Calculated properties

r²SCAN+rVV10 predicts that a shorted capacitor of polar (Pca21) Hf0.5Zr0.5O2 (001) between W(110) electrodes (8 cation planes thick, ordered alloy, bcc W strained to fit the film, abrupt single-domain model, polarization counted from cubic fluorite, with 1 O removed for each outermost cation at its top interface, polarized toward the top interface) (remark: not checked against measurements) has an out-of-plane polarization change ΔPz from cubic fluorite to the film-center structure at zero field of 44.6 μC cm⁻², an electric displacement field at the center of the film of 42.2 μC cm⁻², an εzz at the film center (relative to bulk at the same in-plane lattice) of 0.3 % and a bulk value of the average out-of-plane cation–anion polar shift of 0.29 Å.

B3LYP-D4/C-PCM predicts that neutral Si–Sn bond hydrolysis in SiH3–SnH3 (SiGeSn cluster model) in water (3 additional explicit water molecules, pure water, direct pathway without an adduct) (remark: this method missed its lab check) has a Gibbs free energy increase at 25 °C between the two points that define the ωB97M-V barrier of 74.9 kJ mol⁻¹.

LC-ωPBE-D3(BJ)/SMD//B3LYP-D4 gives the breaking of the Ge-H bond by aqueous OH⁻ in germanium modeled as the cluster GeH(GeH3)(OH)-H (associative attack at 1 molar etchant, with 3 more water molecules included explicitly) (remark: this method missed its lab check) a ΔG of the product complex vs. separated reactants (25 °C) of 7.5 kJ mol⁻¹.

r2SCAN gives a complex of interstitial hydrogen and interstitial hydrogen in zinc-blende AlAs (F-43m) (ground-state structure at each charge state q) (remark: not checked against measurements) an algebraically smallest eigenvalue of Pij, the elastic dipole tensor, in the 0 charge state (positive if the crystal expands) of 1.7 eV, a second-largest principal component of the elastic dipole tensor for charge state 0 (positive if the defect expands the lattice) of 2.7 eV and a maximum eigenvalue of the elastic dipole tensor Pij for q = 0 (positive = expansive) of 2.7 eV.

HSE06-D3(BJ)//r²SCAN+rVV10 gives the reaction O-[C3H9Si]* + HfCl4 → O-HfCl3* + [C3H9Si]Cl at a full inhibitor layer of (dimethylamino)trimethylsilane (bound by SiMe3(NMe2) + H* → SiC3H9* + C2H7N; 3.0 per nm²) on hydroxylated monoclinic ZrO2(-111) with 4.5 bridging OH nm⁻² (1.33 nm² supercell) (remark: not checked against measurements) an energy of the adsorbed products relative to the separated reactants of -1.03 eV and an overall reaction energy, separated reactants to separated products of -1.20 eV.

LAK ΔSCF on r²SCAN geometries gives an O atom (neighbours Zn at 2.04 Å (which has 4 O), In at 2.08 Å (5 O), In at 2.14 Å (5 O), In at 2.16 Å (6 O)) in amorphous InGaZnO4 of low density (5.24 g/cm³) (defect-free, quenched sample 4) (remark: not checked against measurements; a learned potential made the glass) an O 1s core-level shift (CLS) from the mean O binding energy in the pristine film of -0.34 eV.

HSE06 gives Ba2MgIr4Ge4 (Cmcm) (crystal structure from r2SCAN, cell edges b, a, c in order of increasing length) a ρ₀λ product along a (constant mean free path approximation) of 25.5 ×10⁻¹⁶ Ω m², a ρ₀λ product along b (constant mean free path approximation) of 165 ×10⁻¹⁶ Ω m², a ρ₀λ product along c (constant mean free path approximation) of 23.9 ×10⁻¹⁶ Ω m² and a resistivity × mean free path (constant MFP, based on direction-averaged conductivity) of 34.4 ×10⁻¹⁶ Ω m².

rev-vdW-DF2 gives N2H4 on the (0001) surface of ruthenium a ZPE change on adsorption of 0.07 eV, a net adsorbate charge (Bader partitioning of the electron density) of 0.18 e, an adsorption-induced work function shift Δφ for a surface area of 1.02 nm² per adsorbate of -1.36 eV and a maximum harmonic vibrational wavenumber of the adsorbate of 3365 cm-1.

r²SCAN + spin-orbit coupling predicts that YMg4Cu (Cmmm) (relaxed using the r2SCAN functional, c the shortest axis and b the longest) has a ballistic conductance per unit area across the (001) plane of 0.462 ×10¹⁵ S/m², a ballistic conductance per unit area across the (100) plane of 0.301 ×10¹⁵ S/m², a ballistic conductance per unit area across the (010) plane of 0.270 ×10¹⁵ S/m², a ballistic conductance per unit area across the (110) plane of 0.296 ×10¹⁵ S/m², a ballistic conductance per unit area across the (101) plane of 0.468 ×10¹⁵ S/m² and a ballistic conductance per unit area across the (011) plane of 0.462 ×10¹⁵ S/m².

ωB97M-V/SMD//B3LYP-D4 predicts that the seventh intermediate in the aqueous cleavage of the Si-N bond of Si(NH2)2F-NHSiH3 (a cluster model of silicon nitride) by water (helped by H2PO4⁻) (3 further explicit waters, etchant at 1 mol/L, associative path; at this point: adduct) has a Wiberg bond index of the Si–N bond to the leaving group of 0.46, a central Si atomic charge (IAO) of 1.81 e and an IAO atomic charge on the departing N atom of -0.94 e.

r2SCAN predicts that Y-doped ferroelectric HfO2 (Pca21, 12.5% cation substitution, 3.12% of O sites vacant for charge compensation) with dopants filling adjacent (001) cation planes one after another (Hf28Y4O62 supercell, cell shape and volume relaxed to zero stress) (remark: not checked against measurements; a more distorted form of the stress-free polar phase is lower) has a lattice constant a of 5.249 Å, a b of 5.078 Å and a c-axis lattice constant of 5.111 Å.

r²SCAN+rVV10 predicts that Br adsorbed on clean Pt(111), coverage 3.7 nm⁻² (0.80 nm² surface cell) (remark: r2SCAN+rVV10's magnetism here may be an artefact) has an average Bader charge, before surface modification, on surface Pt atoms that receive 1 added Br of -0.05 e, an average Bader charge on surface Pt atoms with 1 added Br, after surface modification of 0.03 e, a mean d(Pt–Pt) of intact back bonds, pre-modification, surface Pt receiving 1 added Br of 2.782 Å and a post-modification average Pt–Pt back-bond distance (unbroken bonds) at surface Pt sites with 1 added Br of 2.788 Å.

r²SCAN ΔSCF predicts that P on Si's site next to interstitial H in 4H-SiC (P63mc) (4H polytype, charge 0, on the Si site with 4 C at 1.89 to 1.90 Å, atom: P with 1 H at 1.58 Å and 4 C at 1.84 to 1.98 Å, part of the defect) (remark: such values missed their lab check, which had only other elements) has a P 2p XPS chemical shift vs. P on the Si site (q = +1) of -0.82 eV, a P 2p BE shift due to initial-state effects, relative to the P-on-Si defect at q = +1 of -0.70 eV and a final-state relaxation contribution to the P 2p BE shift (reference: P on the Si sublattice at charge +1) of -0.12 eV.

r²SCAN with half a core hole gives an O atom (neighbours In at 2.10 Å (which has 5 O), In at 2.15 Å (6 O), In at 2.19 Å (5 O), In at 2.32 Å (6 O)) in amorphous multicomponent oxide with In, Ga and Zn cations in a mole ratio of 10:1:1 (no defects, quench #2, broadening = 1 eV, energy calibrated to expt. ZnO peak) (remark: such values missed their lab check; a learned potential made the glass) an O K-edge absorption threshold (taken at a cross-section of 0.25 Mb) of 531.64 eV, an O K-edge XAS centroid (528–548 eV) of 538.55 eV, a X-ray absorption peak energy Ep (O K edge, 1st of 2 peaks) of 533.7 eV and a photon energy of O K-edge absorption peak 2 of 2 of 536.7 eV.

HSE06 ΔSCF on r²SCAN+rVV10 geometries predicts that a Mo atom (in Cl2MoO; bonded to O and 2 Cl, and to 2 O of the surface) of the adsorbed product of the step O-MoOCl3* + H → O-MoOCl2* + HCl (earlier: MoOCl4 binds at O-H and loses Cl as HCl) on hydroxylated α-cristobalite SiO2(101) (single silanols, 4.9 OH/nm²) (coverage 0.61 × 10¹⁴ cm⁻²) (remark: its lab check passed, but had no case like this; its calibration, in a metal, may not carry over; the product may have lower forms; about the mean of a spin-split line; functionals disagree widely; less sure for a transition metal in a compound) has a Mo 3d5/2 BE (vs. E_vac of the adsorbate-free surface, one-point calibration to experiment) of 238.47 eV.

rev-vdW-DF2 predicts that Se-site In in free-standing 2H-WSe2 single layer (remark: a lower bound, as the guest's own compounds aren't counted; not checked against measurements) has an uncharged-defect formation energy (W-rich, μ_In from solid In) of 2.23 eV and an uncharged-defect formation energy (Se-rich, μ_In from solid In) of 2.97 eV.

CCSD(T)//ωB97X-D3(BJ) predicts that gaseous AlMe3 (name: trimethylaluminium (TMA)) has a vertical IE of 9.93 eV and an adiabatic ionization potential of 8.98 eV.

HSE06+D3(BJ)//r²SCAN+rVV10 gives a 2-atom Sb cluster on Si(111), with one H on each top Si atom (lowest form found, unreacted with the surface) (remark: the same calculation in r2SCAN+rVV10 missed its lab check; rests on an intact structure that is metastable against reacting with the surface) a cluster binding energy per atom vs. separated adatoms on the surface (positive = bound) of 1.32 eV, a ΔE for detaching one adatom to infinite separation on the surface of 2.64 eV and a binding energy per atom relative to free atoms (positive = bound) of 1.61 eV.

r²SCAN ΔSCF on HSE06 geometries predicts that an O atom (bonded to 2 Si at 1.61 to 1.62 Å with an angle of 130°; 6.2 Å into the amorphous SiO2 from the interface at the N face (000-1) of Al0.25Ga0.75N) in a stack of SiO2/Al0.25Ga0.75N system (polar Al0.25Ga0.75N orientations) (remark: atoms' shifts narrowly missed their lab check; one small model of the interface) has a ΔBE(O 1s) vs. the amorphous SiO2 interior mean of -0.03 eV.

ωB97M-V//ωB97X-D3(BJ) predicts that the gas-phase reaction Hf(CH3O)(MeCp)2(CH3) + SiH3OH → Hf(OSiH3)(MeCp)2(CH3) + CH3OH (second reactant: a molecular model of a lone silanol, in its smallest model; surface modeled: silica) (remark: not checked against measurements) has an enthalpy change of the reaction at 298 K of -25.0 kJ mol⁻¹, a ΔG_rxn (100 °C, 1 bar) of -21.5 kJ mol⁻¹, a ΔG_rxn (200 °C, 1 bar) of -20.3 kJ mol⁻¹, a ΔG_rxn (300 °C, 1 bar) of -19.0 kJ mol⁻¹ and a ΔG_rxn (400 °C, 1 bar) of -17.6 kJ mol⁻¹.

HSE06 gives a vacancy of Y in cubic Y2O3 (Ia-3) (charge +1, spin 1, on the Y site with 6 O at a mean 2.28 Å, about C1 symmetry, nucleus: Y with 6 O at 2.21 to 2.33 Å, 2.28 Å from the atom with the most spin) (remark: the state is in doubt) a spin density integrated over the atom's Voronoi cell of -0.009 electrons, a Ns↑ − Ns↓ in the atom's PAW sphere of -0.001 electrons, an atomic p spin population ρp (PAW sphere) of -0.006 electrons, a d contribution to the site's PAW-sphere spin magnetisation of -0.011 electrons and a f-projected spin magnetization within the atom's PAW sphere of 0.001 electrons.

transition-state theory on optB88-vdW//r²SCAN+rVV10 gives the reaction CH3O3S* + H2O → MeSO3H + OH* at a full inhibitor layer of methanesulfonic acid (bound by MeSO3H + OH* → CH3SO3* + H2O; 4.2 per nm²) on amorphous HfO2 with 6.7 OH per nm² (1.19 nm² cell, gas at 10 Pa) (remark: r2SCAN+rVV10 missed its lab check on layers' densities and losses; a higher saddle may lie on the way; an upper limit; one patch of a glass that a learned potential made; the loss may only thin the layer) a common logarithm of the net per-site reaction rate in s⁻¹ at 150 °C, competition from other reactions ignored of -17.9, a common logarithm of the net per-site reaction rate in s⁻¹ at 250 °C, competition from other reactions ignored of -14.3, a common logarithm of the net per-site reaction rate in s⁻¹ at 350 °C, competition from other reactions ignored of -11.8 and a common logarithm of the net per-site reaction rate in s⁻¹ at 450 °C, competition from other reactions ignored of -10.0.

rev-vdW-DF2 gives adsorbed O3 on bare Ti(0001) (coverage 0.84 per nm², reacted: split into 3 × O (on Ti), 2 O-O bonds opened) (remark: the program warned about an electronic state) a shortest interfacial O-Ti bond, adsorbate O to substrate Ti of 1.92 Å.

r²SCAN-D4//ωB97X-D3(BJ) gives the gas-phase dissociative electron attachment e⁻ + SnMe2(OMe)2 → SnMe2(OMe) + OCH3⁻ (remark: not checked against measurements) a thermochemical reaction threshold ΔE(0 K) of 1.79 eV.

RPBE//rev-vdW-DF2 gives Ir(CH2CHCH)(CO)3 adsorbed on Si-terminated IrSi(011) (axes b < a < c) (remark: the same calculation in rev-vdW-DF2 missed its lab check; some starts fell apart, so it may be short-lived) a formation energy relative to Ir(s), CH4(g), H2O(g) and H2(g) of 9.55 eV.

ωB97M-V//r²SCAN+rVV10 with a CCSD(T) cluster correction gives the reaction N-BCl2* + NH3 + NH3 → N-BCl(NH2)* + NH3·HCl (co-reactant's ligand exchange; following N-H* + BCl3 → N-BCl2* + HCl; the grafted B is bonded to one NH of the surface) on β-Si3N4(0001) bearing 6.0 NH2 groups and 6.0 NH groups per nm² (1.50 nm² surface cell) (remark: not checked against measurements) an E_ads of both co-adsorbed molecules before reaction (negative if bound) of -1.31 eV and an E(adsorbed products) − E(separated reactants), before desorption of -1.30 eV.

HSE06+rVV10 on r²SCAN+rVV10 geometries gives one Hf atom on free-standing pristine monolayer 1H-MoSe2 (where it lands, in a periodic sheet of 81 atoms) a highest occupied molecular orbital (HOMO) energy with respect to the vacuum on the atom's side of the sheet of -4.38 eV and a bottom empty electronic level, measured from the vacuum level on the side where the atom sits of -3.66 eV.

PBEsol gives fcc aluminum(111) electrodes sandwiching roughly 10 Å of melt-quenched TiN (minimum energy among 3 small samples, stack listed from the bottom, parallel close-packed rows, electrodes aligned with each other) (remark: the same calculation in r2SCAN missed its lab check; a learned potential made the glass; the film has reacted with the leads) a rigid work of separation at the weakest rigid cut of 1.78 J m-2, a work of separation with relaxation, at the weakest rigid cut of 1.76 J m-2, a W_sep (rigid), lower Al to TiN of 7.34 J m-2 and a rigid W_sep at the TiN/upper Al interface of 4.87 J m-2.

scalar-relativistic PBE0 gives an isolated pair of neutral Ti and Pd atoms (lowest electronic state found, head-on collision, by centre-of-mass energy) (remark: not checked against measurements) a distance of closest approach at 1 eV of 1.697 Å, a distance of closest approach at 3 eV of 1.611 Å, a distance of closest approach at 10 eV of 1.453 Å, a distance of closest approach at 30 eV of 1.263 Å, a distance of closest approach at 100 eV of 1.023 Å and a distance of closest approach at 300 eV of 0.806 Å.

r2SCAN predicts that wurtzite-structure Al0.67Sc0.33N with 12.5% of its cation sites occupied by Y (zero pressure, single Al26Sc16Y6N48 SQS realization, lowest switching path found with all atoms free to move independently, 48 f.u.) (remark: not checked against measurements) has a polarization switching barrier of 51.6 meV per formula unit.

B2GP-PLYP-D3(BJ)//ωB97X-D3(BJ) predicts that the gas-phase electron-impact dissociative ionization e + SnO(OH) → SnO⁺ + OH + 2e (remark: not checked against measurements) has a thermochemical reaction threshold ΔE(0 K) of 11.45 eV.

ωB97X-D3(BJ) gives the bimolecular gas-phase exchange MoCl5 + BH3 → MoHCl4 + BH2Cl a ΔS of reaction at 1 bar and 298 K of 27.7 J/(mol K) and a ΔZPVE from reactants to products of 3.6 kJ mol⁻¹.